According to HSE06 on r2SCAN geometries, an O atom (neighbours Ga at 1.82 Å (which has 4 O), In at 2.08 Å (4 O), In at 2.18 Å (6 O); 2.75 Å from the defect) at an O vacancy (charge +1; the missing O was bonded to 1 In, 1 Ga and 1 Zn; nearest metals In at 1.8 Å, Zn at 2.1 Å, Ga at 2.8 Å, In at 3.0 Å and Ga at 3.3 Å) in low-density a-InGaZnO4 (ρ = 5.24 g/cm³) (remark: not checked against measurements; a learned potential made the glass; this form is never the stable one in HSE06) has a ¹⁷O isotropic hfcc of -51.5 MHz, a smallest-magnitude ¹⁷O A-tensor principal component of -39.5 MHz, an intermediate-magnitude principal value of the ¹⁷O hyperfine tensor of -39.6 MHz and a largest-magnitude ¹⁷O A-tensor principal component of -75.5 MHz.